Calculated properties

Calculations on BiSb7O12 in P1 with HSE06 (remark: doubtful: it includes the strain energy of another functional's geometry) yield an enthalpy of mixing ΔH_mix from the P21/c end members Bi₂O₃ and Sb₂O₃ of 7.497 meV/atom.
Calculations on BiSbO₃ in P2₁, #4 with PBEsol (remark: doubtful: the cell and its end members may not have kept one structure) yield an enthalpy of mixing ΔH_mix from the P21/c end members Bi₂O₃ and Sb₂O₃ of -11.30 meV/atom.